First-principles data

compound & symmetry & case & method & calculated lowest direct band-gap energy E$_{dir}$ [eV] \\
\hline
LaNaOSe(11$\bar{2}$0) slab & R3m, No. 160 & thickness t = 16.0 Å & PBE0@PBE & 3.246 \\
YGaAlN3 & P21 & (100) surface, 15.3 Å film & HSE06@PBE & 3.046 \\
ReCsN$_{2}$F$_{2}$ & C2/c, No. 15 & - & DFT-PBEsol & 1.153 \\
ordered In$_{0.5}$Ga$_{0.5}$Se$_{0.5}$Te$_{0.5}$ & P3m1, No. 156 & freestanding sheet, 2-layer stack & DFT-HSE06 & 1.881 \\